Simulation summary

Zn6MgSr12 (Im-3) by r2SCAN → K_0 18 GPa
Zn2MgLaGe2 (P-3m1) by r2SCAN → K_0 73 GPa
Sr4MgZn (P4/mmm) by r2SCAN → K_0 18 GPa
AgLa3SiS7 (P63) by r2SCAN → K_0 66 GPa
CuNi2CoN (P4/mmm) by r2SCAN → K_0 214 GPa
Gd3Y13O24 (C2) by r2SCAN → K_0 147 GPa
ZrLa4P5 (I4) by r²SCAN+rVV10 → K_0 82 GPa
TaCo2B4 (Immm) by r2SCAN → K_0 313 GPa
Bi5Y6Te (C2/m) by r²SCAN+rVV10 → K_0 62 GPa
chalcopyrite SnMgP2 by r2SCAN → K_0 63 GPa
Nb2NiIr5 (Amm2) by r2SCAN → K_0 317 GPa
LiLaO2 (P21/c) by r2SCAN → K_0 108 GPa
Bi2MgCa (P4/nmm) by r²SCAN+rVV10 → K_0 37 GPa
NiZrMg (Cmcm) by r2SCAN → K_0 77 GPa
Al6PtDy2Si4 (R-3m) by r2SCAN → K_0 93 GPa
SrAl2Te4 (P4/nbm) by r²SCAN+rVV10 → K_0 29 GPa
C24H24I2S2Si2 (P-1) by r²SCAN+rVV10 → K_0 11 GPa
Ca2Pd6As (C2/m) by r2SCAN → K_0 113 GPa
ZnMn3C (Pm-3m) by r2SCAN → K_0 120 GPa
AgMnTi2 (P4/mmm) by r2SCAN → K_0 140 GPa
Sr2ZnAsP (Cmc21) by r²SCAN+rVV10 → K_0 51 GPa
CrTiO4(SO4) (P1) by r2SCAN → K_0 34 GPa
AlZnRh2Y2 (Ibam) by r2SCAN → K_0 101 GPa
Pd3CrS4 (P-43m) by r2SCAN → K_0 54 GPa
CuInZrS3 (P21/m) by r2SCAN → K_0 41 GPa
RhIr2Al4 (R-3m) by r2SCAN → K_0 192 GPa
AlGa2Sc5 (I4/mcm) by r2SCAN → K_0 74 GPa
IrLa2B10 (Pbam) by r2SCAN → K_0 195 GPa
SnAlAu4Cu2 (R-3m) by r2SCAN → K_0 115 GPa
NiFe2V (P4/mmm) by r2SCAN → K_0 173 GPa
RuInO4 (P21/c) by r2SCAN → K_0 200 GPa
NdSe2 (P4/nmm) by r2SCAN → K_0 78 GPa